First-principles data

Calculations on the (010) surface of FeNiB2 in Pmc21 (7.8 Å film) with PBEsol yield an average nearest-neighbor distance ⟨d_NN⟩ of 1.908 Å, a slab thickness d between the centres of the outermost atoms of 6.675 Å and a smallest interatomic separation of 1.693 Å.
Calculations on a sheet of Bi1 S3 Sb3 Te3 in Cm (1 layer) with PBE+D3(BJ) yield an average nearest-neighbor distance ⟨d_NN⟩ of 2.840 Å, a thickness t measured between outermost atomic centres of 7.203 Å, a lattice constant a of 4.081 Å and a b-axis lattice constant of 7.038 Å.
With PBE+D3(BJ), we obtain for a sheet of SbGaSe2Te in Cm (1 layer) an average nearest-neighbor distance ⟨d_NN⟩ of 2.547 Å, a thickness t measured between outermost atomic centres of 7.819 Å, a lattice constant a of 4.063 Å and a b-axis lattice constant of 6.624 Å.
With PBEsol, we obtain for Cd1 Mg1 S1 Te1(11-20) surface in P3m1 (8.6 Å film) an average nearest-neighbor distance ⟨d_NN⟩ of 2.509 Å, a slab thickness d between the centres of the outermost atoms of 7.426 Å and a smallest interatomic separation of 2.368 Å.
Calculations on the (0001) surface plane of karelianite (V2O3) (9.6 Å film) with PBE yield an average nearest-neighbor distance ⟨d_NN⟩ of 1.900 Å, a slab thickness d between the centres of the outermost atoms of 8.354 Å and a smallest interatomic separation of 1.787 Å.
With PBE+D3(BJ), we obtain for a sheet of Sb1 Sc1 Se1 Te2 in Cm (1 layer) an average nearest-neighbor distance ⟨d_NN⟩ of 2.881 Å, a thickness t measured between outermost atomic centres of 6.900 Å, a lattice constant a of 3.899 Å and a b-axis lattice constant of 13.79 Å.
With PBE, we obtain for Cd1 Hg1 S1 Se1(11-20) surface in P3m1 (6.5 Å film) an average nearest-neighbor distance ⟨d_NN⟩ of 2.550 Å, a slab thickness d between the centres of the outermost atoms of 4.768 Å and a smallest interatomic separation of 2.471 Å.
With PBEsol, we obtain for the (100) surface plane of tungsten vanadium oxide (WVO4) in Cmmm (9.9 Å film) (remark: not the ground state) an average nearest-neighbor distance ⟨d_NN⟩ of 1.879 Å, a slab thickness d between the centres of the outermost atoms of 9.122 Å and a smallest interatomic separation of 1.751 Å.
With PBE, we obtain for the (001) surface plane of clausthalite (PbSe) (15.5 Å film) an average nearest-neighbor distance ⟨d_NN⟩ of 2.978 Å, a slab thickness d between the centres of the outermost atoms of 12.32 Å and a smallest interatomic separation of 2.923 Å.
With PBEsol, we obtain for the (010) surface plane of Cu-Al compound Cu2Al3 in C2/m (17.5 Å film) an average nearest-neighbor distance ⟨d_NN⟩ of 2.521 Å, a slab thickness d between the centres of the outermost atoms of 16.53 Å and a smallest interatomic separation of 2.459 Å.
With PBE, we obtain for the (111) surface plane of Tb-Al compound Tb3Al in Pm-3m (5.5 Å film) an average nearest-neighbor distance ⟨d_NN⟩ of 3.156 Å, a slab thickness d between the centres of the outermost atoms of 2.868 Å and a smallest interatomic separation of 3.156 Å.
With PBE, we obtain for a (010) film of cadmium mercury zinc telluride (CdHgZnTe3) (about 9 Å thick ({100} on the underlying tetragonal axes), with S for the outermost Te) an average nearest-neighbor distance ⟨d_NN⟩ of 2.547 Å, a thickness t measured between outermost atomic centres of 6.519 Å and a distance from a substituent to the closest unsubstituted atom of the slab of 2.315 Å.
With PBE, we obtain for the (010) surface plane of tungsten molybdenum carbide (WMoC) in P21212 (10.5 Å film) an average nearest-neighbor distance ⟨d_NN⟩ of 2.095 Å, a slab thickness d between the centres of the outermost atoms of 9.071 Å and a smallest interatomic separation of 2.072 Å.
Calculations on Al1 As1 In2 Sb2(010) surface in Imm2 (13.3 Å film) with PBEsol yield an average nearest-neighbor distance ⟨d_NN⟩ of 2.626 Å, a slab thickness d between the centres of the outermost atoms of 11.46 Å and a smallest interatomic separation of 2.553 Å.
With PBE, we obtain for the (010) surface plane of sodium manganese chloride (Na2MnCl4) in Pbam (6.0 Å film) an average nearest-neighbor distance ⟨d_NN⟩ of 2.561 Å, a slab thickness d between the centres of the outermost atoms of 4.399 Å and a smallest interatomic separation of 2.457 Å.
Calculations on a sheet of rhombohedral Bi2Te3 in R-3m (1 layer) with r2SCAN+D3(BJ) yield an average nearest-neighbor distance ⟨d_NN⟩ of 3.095 Å, a thickness t measured between outermost atomic centres of 7.550 Å and a lattice constant a of 4.374 Å.
With PBEsol, we obtain for the (10-10) surface plane of zinc oxide (ZnO) (8.4 Å film) an average nearest-neighbor distance ⟨d_NN⟩ of 1.898 Å, a slab thickness d between the centres of the outermost atoms of 6.551 Å and a smallest interatomic separation of 1.842 Å.
With PBE, we obtain for C1 N1 Nb2(100) surface in Imm2 (9.0 Å film) an average nearest-neighbor distance ⟨d_NN⟩ of 2.152 Å, a slab thickness d between the centres of the outermost atoms of 7.308 Å and a smallest interatomic separation of 2.020 Å.
Calculations on Mg1 O3 Si1(100) surface in C2/m (15.6 Å film) with PBE yield an average nearest-neighbor distance ⟨d_NN⟩ of 1.786 Å, a slab thickness d between the centres of the outermost atoms of 14.51 Å and a smallest interatomic separation of 1.629 Å.
Calculations on As2 Ga2 In3 P3(100) surface in Imm2 (6.2 Å film) with PBE yield an average nearest-neighbor distance ⟨d_NN⟩ of 2.506 Å, a slab thickness d between the centres of the outermost atoms of 4.886 Å and a smallest interatomic separation of 2.390 Å.
Calculations on orthorhombic PdSi(001) surface (12.2 Å film) with PBEsol yield an average nearest-neighbor distance ⟨d_NN⟩ of 2.423 Å, a slab thickness d between the centres of the outermost atoms of 11.00 Å and a smallest interatomic separation of 2.408 Å.
Calculations on the (110) surface plane of molybdenum arsenide (Mo5As4) in I4/m (13.7 Å film) with PBE yield an average nearest-neighbor distance ⟨d_NN⟩ of 2.536 Å, a slab thickness d between the centres of the outermost atoms of 11.72 Å and a smallest interatomic separation of 2.501 Å.
With PBEsol, we obtain for the (100) surface of RuIrNiSi6 in Imm2 (3.9 Å film) an average nearest-neighbor distance ⟨d_NN⟩ of 2.333 Å, a slab thickness d between the centres of the outermost atoms of 2.084 Å and a smallest interatomic separation of 2.317 Å.
With PBEsol, we obtain for theta-CuGa2(001) surface in P4/mmm (5.8 Å film) an average nearest-neighbor distance ⟨d_NN⟩ of 2.616 Å, a slab thickness d between the centres of the outermost atoms of 3.417 Å and a smallest interatomic separation of 2.616 Å.
Calculations on Al(111) surface (4.7 Å film) with PBE yield an average nearest-neighbor distance ⟨d_NN⟩ of 2.853 Å, a slab thickness d between the centres of the outermost atoms of 2.395 Å and a smallest interatomic separation of 2.853 Å.
Calculations on a sheet of Al1 Ga5 S3 Se3 with PBEsol yield an average nearest-neighbor distance ⟨d_NN⟩ of 2.373 Å, a thickness t measured between outermost atomic centres of 3.115 Å, a lattice constant a of 9.795 Å, a b-axis lattice constant of 11.04 Å, a mean bond length at the Ga site for 4-fold coordination of 2.434 Å and a mean bond length at the Al site for 4-fold coordination of 2.412 Å.
Calculations on a sheet of ZrTi2SnTe8 in P2/m (1 layer) with PBE+D3(BJ) yield an average nearest-neighbor distance ⟨d_NN⟩ of 2.802 Å, a thickness t measured between outermost atomic centres of 3.607 Å, a lattice constant a of 6.731 Å and a b-axis lattice constant of 7.752 Å.
With PBE+D3(BJ), we obtain for a sheet of MoSTe in P63mc (1 layer) an average nearest-neighbor distance ⟨d_NN⟩ of 2.519 Å, a thickness t measured between outermost atomic centres of 3.391 Å and a lattice constant a of 3.325 Å.
With PBEsol, we obtain for the (010) surface plane of Mg-In compound MgIn2 in C2/m (4.3 Å film) an average nearest-neighbor distance ⟨d_NN⟩ of 3.102 Å, a slab thickness d between the centres of the outermost atoms of 2.086 Å and a smallest interatomic separation of 3.102 Å.
With PBEsol, we obtain for the (100) surface plane of zirconium nitride (Zr2N) in P42/mnm (5.4 Å film) an average nearest-neighbor distance ⟨d_NN⟩ of 2.185 Å, a slab thickness d between the centres of the outermost atoms of 4.108 Å and a smallest interatomic separation of 2.124 Å.
With PBEsol, we obtain for Br1 K1 O4(001) surface in I41/a (9.8 Å film) an average nearest-neighbor distance ⟨d_NN⟩ of 1.846 Å and a slab thickness d between the centres of the outermost atoms of 8.438 Å.
Calculations on gamma′-NbCo3(111) surface (6.2 Å film) with PBEsol yield an average nearest-neighbor distance ⟨d_NN⟩ of 2.489 Å, a slab thickness d between the centres of the outermost atoms of 4.104 Å and a smallest interatomic separation of 2.482 Å.